Computed values

Q: What does LAK on r2SCAN geometries give for an O atom (bonded to 1 In and 2 Ga; 2.97 Å from the defect) at an O vacancy holding two H (charge +2; as one H on metal and a hydroxyl; the missing O was bonded to 1 In and 2 Ga; nearest metals Ga at 1.8 Å, In at 2.2 Å, Ga at 2.5 Å, Ga at 3.4 Å and Ga at 3.8 Å) in amorphous multicomponent oxide with In, Ga and Zn cations in a mole ratio of 2:3:1 (remark: such values missed their lab check; a learned potential made the glass)?
A: The ¹⁷O C_Q is 4.11 MHz.

Q: What does r2SCAN with HSE06 band edges give for As_O in ordered inverse spinel dizinc stannate (P4_122, tetragonal) (Wyckoff site 8d, coordinated by 3 Zn and 1 Sn at an average distance of 2.04 Å, chemical potentials fixed at their pure-element values) (remark: an unsure finite-size correction; not checked against measurements)?
A: The formation energy for E_F in the middle of the band gap is 4.74 eV and the lowest-formation-energy charge state at midgap is 3 e.